Calculated properties

| Crystal | Space group | Theory | Result |
|---|---|---|---|
| Ti6WZn5 | Cmmm | DFT (r2SCAN) | elastic constant (C11) 252 GPa; elastic constant (C12) 35.1 GPa; elastic constant (C13) 111 GPa; elastic constant (C22) 235 GPa; elastic constant (C23) 110 GPa; elastic constant (C33) 170 GPa |
| FeZrTaO6 | No. 102 | r2SCAN+U | elastic constant (C11) 272 GPa; elastic constant (C12) 184 GPa; elastic constant (C13) 154 GPa; elastic constant (C33) 448 GPa; elastic constant (C44) 99.6 GPa; elastic constant (C66) 194 GPa |
| RbY(SeO3)2 | No. 62 | DFT (r2SCAN) | elastic constant (C11) 28.2 GPa; elastic constant (C12) 22.7 GPa; elastic constant (C13) 17.2 GPa; elastic constant (C22) 115 GPa; elastic constant (C23) 28.6 GPa; elastic constant (C33) 29.6 GPa |
| MnCoZn | No. 107 | DFT (r2SCAN) | elastic constant (C11) 181 GPa; elastic constant (C12) 112 GPa; elastic constant (C13) 108 GPa; elastic constant (C33) 159 GPa; elastic constant (C44) 124 GPa; elastic constant (C66) 130 GPa |